| crystal | system | functional | remark | lower limit of lg(r_TiSi2(001)/r_SiO2) at 150 °C | lower limit of lg(r_TiSi2(001)/r_SiO2) at 250 °C | lower limit of lg(r_TiSi2(001)/r_SiO2) at 350 °C | upper bound on log10(r_TiSi2(001)/r_SiO2) at 150 °C | upper bound on log10(r_TiSi2(001)/r_SiO2) at 250 °C | upper bound on log10(r_TiSi2(001)/r_SiO2) at 350 °C |
|---|---|---|---|---|---|---|---|---|---|
| clean (001) surface of C54-phase TiSi2 compared with an amorphous SiO2 surface bearing 4.1 OH/nm² | initial uptake of HfCl4 after the inhibitor 3-hexyne (100 Pa; a full layer wherever it stays), p_precursor = 10 Pa | transition-state theory on r2SCAN+rVV10 (no better than guessing on published processes) | this method missed its lab check on sticking probabilities; first steps on ideal surfaces, not a film's selectivity; one patch of a glass that a learned potential made; the limits are for a further step that takes 1 s or no time; the slab has a lower form; this approach missed its lab check on selectivity; uptake on TiSi2(001) is rough | -26.2 | -24.6 | -23.4 | -15.4 | -13.3 | -11.9 |